Computed values

LAK run on CaMgRb2F6 in Fm-3m finished: V/N = 15 Å3/atom
GGA-PBEsol run on ordered PbS0.8Se0.2 in R-3m, rhombohedral, (11-20) surface, 6.3 Å thick film finished: surface energy = 0.6 J/m²
GGA-PBEsol run on PtTe in R-3m, rhombohedral, (10-11) surface, 13.5 Å thick film finished: surface energy = 0.9 J/m²
DFT-LDA run on SnPtS4 in Imma finished: directionally averaged hole effective mass (harmonic mean) = 0.623 m0